Task: estimate the r2SCAN result for Li<sub>11</sub>Mg<sub>2</sub>N<sub>5</sub> (space group P6<sub>3</sub>/mmc).
Answer: density 1.98 g/cm³, energy above competing phases 22 meV/atom and cohesive energy 3.02 eV/atom

Task: estimate the r2SCAN result for YIn<sub>2</sub>(BO<sub>3</sub>)<sub>3</sub> (space group P-3c1).
Answer: density 5.01 g/cm³, energy above competing phases 8 meV/atom and cohesive energy 6.15 eV/atom